{"compound": "subsurface O interstitial in Ru(10-11)", "system": "7 O adatoms per cell (10.6 nm⁻²), the most weakly bound one moved to its preferred subsurface site no deeper than 2.15 Å while the rest remain adsorbed", "method": "RPBE on rescaled rev-vdW-DF2 geometries", "remark": "the same calculation in rev-vdW-DF2 missed its lab check on pure metals; a host atom moved far off its site", "E − E(O on surface) [eV]": 2.21}